Mg3Y3LuCo2 in Pm | r²SCAN | E_f -0.1 eV atom⁻¹
MgPb2SnTe4 in P2/m, Al_Pb (site 1 of 2), sublattice concentration 1/8 | r²SCAN (remark: doubtful) | total magnetization of the cell 0.333 Bohr magnetons | largest local spin magnetic moment μ_spin 0.092 Bohr magnetons
Cd3Zn4Te7 in P1, As_Te (site 3 of 7), sublattice concentration 1/14 | r²SCAN+D4 (remark: doubtful: it includes the strain energy of another functional's geometry) | energy of substitution 1.4 eV
Ca3SnSe4, (110) film, about 12 Å thick ({100} on the underlying cubic axes), with Cd for the outermost Ca | optPBE-vdW | DOS near EF (about ±0.2 eV) 0.097 states/eV per atom
PtIn2 in I4/mcm, (101) facet, 8.5 Å slab | r²SCAN | DOS near EF (about ±0.2 eV) 0.466 states/eV per atom
dihafnium silicide (Hf2Si) in I4/mcm, In_Si, sublattice concentration 1/8 | optB88-vdW | DOS near EF (about ±0.4 eV) 0.553 states/eV per atom
Na3Sr3Sb2Bi, (10-10) film, about 14 Å thick (on the ordered crystal's own axes), with Ba for the outermost Sr | PBEsol | ionization potential (IP) 2.5 eV
InScO3 in R3m, (11-20) facet, 3.4 Å slab | r²SCAN | mean nearest-neighbour (NN) spacing 2.022 Å | film thickness measured between the outermost atomic centers 2.093 Å | smallest interatomic separation 1.918 Å
Pt7Sn in Fm-3m, neutral V_Pt (next to 12 Pt), supercell of 32 atoms | WC | DOS near EF (about ±0.4 eV) 1.035 states/eV per atom
ScSb3Se3Te3 in Cm, Pb_Sb (site 2 of 3), sublattice concentration 1/9 | HSE06+D3(BJ) | calculated maximum gap around the Fermi energy 0.503 eV | calculated occupied-unoccupied gap 0.000 eV
MgAg8Sn2 in C2/m, (110) facet, 11.8 Å slab | vdW-DF2 | work function Φ 4.2 eV
BaYF5 in C2/c | HSE06 | calculated maximum gap around the Fermi energy 9.563 eV | calculated occupied-unoccupied gap 9.563 eV
La2PtSe in P63/mmc | HSE06 | DOS near EF (about ±0.4 eV) 0.488 states/eV per atom
potassium tantalum oxide (KTaO3) in Cmmm, neutral V_Ta, supercell of 40 atoms | M05-2X | calculated occupied-unoccupied gap 6.416 eV | total magnetization of the cell 1 Bohr magnetons | largest local spin magnetic moment μ_spin 0.407 Bohr magnetons
Ta2WVS8 in P-6m2, Bi_S (site 4 of 4), sublattice concentration 1/24 | PBEsol+DMFT | largest local d moment surviving at long times in the paramagnet 0.566 Bohr magnetons | highest instantaneous on-site magnetic moment of the d electrons 1.839 Bohr magnetons
InGaSSe in P2/m, (100) surface, 18.9 Å film | HISS | work function Φ 4.8 eV